Computed values

PBEsol predicts that the band of the Hf-O stretch of OH bonded to Hf (mixed with the bend of OH bonded to Hf and Si; the 2nd highest in wavenumber of 3 such; one mode per cell) at the reacting site after the step O-Hf(C5H5)(OH)2* + H2O → O-Hf(OH)3* + CpH (earlier: HfCp(NMe2)3 binds at O-H and loses NMe2 as HNMe2, then H2O replaces the grafted group's NMe2 with OH, releasing HNMe2 (twice)) on Q³ α-cristobalite SiO2(101) surface (4.9 SiOH nm⁻²) (in-plane cell area of 1.6 nm²) (remark: not checked against measurements; the product may have lower forms; less sure, as it couples to atoms that were held) has an IIR per cell (E ⊥ surface) of 10 km/mol.